{"compound": "Ruddlesden-Popper-type Sr3Ti2O7", "system": "(001)-oriented film, in-plane lattice constants fixed to those of SrRuO3, space group I4/mmm", "method": "DD-PBE0 on r2SCAN+rVV10 geometries", "remark": "not checked against measurements", "calculated E_gap [eV]": 3.57}
{"compound": "Ru", "space_group": "P63/mmc", "system": "step along [-12-10] (that of faces tilted towards (0001)) on the (10-11) surface, unreconstructed, terrace ending in a close pair of planes, one layer high, from the vicinal (10-12) surface with terraces 6.0 Å wide, second lowest-energy edge termination in PBEsol, whose least coordinated atom is Ru with 7 neighbours", "method": "LDA on rescaled PBEsol geometries", "remark": "such dipoles came out smaller than the few measured ones", "dipole moment per step-edge period μ_step (positive for a work function decrease) [D]": 0.188}
{"compound": "a-InGaZnO4", "system": "O atom (neighbours Ga at 1.89 Å (which has 5 O), Zn at 2.11 Å (4 O), In at 2.18 Å (6 O), In at 2.20 Å (6 O)), no defects, quench #4", "method": "r2SCAN ΔSCF", "remark": "not checked against measurements; a learned potential made the glass", "O 1s XPS binding energy shift vs. the mean over O atoms in the defect-free film [eV]": -0.39}
{"compound": "trimethylindium (TMIn) adsorbed on a bare Pt(111) slab", "system": "coverage 0.94 per nm², reacted: split into InCH3 (on Pt) and 2 × CH3 (on Pt), 2 In-C bonds opened", "method": "r2SCAN+rVV10", "non-local dispersion part of the adsorption energy [eV]": -0.64}